1. amorphous Ga-Zn oxide (Ga:Zn = 1:2), 48 Zn atoms, defect-free, quenched sample 6: r2SCAN (remark: not checked against measurements; a learned potential made the glass) mean initial-state Zn 1s binding-energy shift (of the 42 bonded to 4 O, relative to the mean of all) 0.00 eV, mean initial-state Zn 1s binding-energy shift (of the 4 bonded to 5 O, relative to the mean of all) -0.29 eV